Simulation summary

Formula  Space group  System  Method  Density of states within about 0.2 eV of the Fermi level [states/eV per atom]
HfZr2TiN2  Amm2  (010) surface, 3.8 Å film  optB88-vdW  0.901